HSE run on elemental silicon, substitutional Be dopant, ground-state structure at each charge state q (remark: the spin is unsure; a charge isn't stable at this strain) finished: change in formation energy at +2% biaxial strain in the (001) plane in the most favourable orientation (charge 0) = 0 meV, change in formation energy at -1% strain under uniaxial stress along [110] in the most favourable orientation (charge 0) = -55 meV
HSE run on zincblende Si₀.₅Ge₀.₅ in F4̄3m, no. 216, H interstitial adjacent to B on the Ge site, ordered alloy, lowest-energy configuration for each charge state (remark: the pair may not be bound; a charge isn't stable at this strain; not checked against measurements) finished: change in formation energy at +2% biaxial strain in the (001) plane in the most favourable orientation (charge -2, Fermi level at the valence band top) = -124 meV
HSE run on c-boron nitride, Zn on the B site, ground-state structure at each charge state q (remark: a charge isn't stable at this strain; not checked against measurements) finished: change in formation energy at +2% biaxial strain in the (001) plane in the most favourable orientation (charge +1, Fermi level at the valence band top) = -648 meV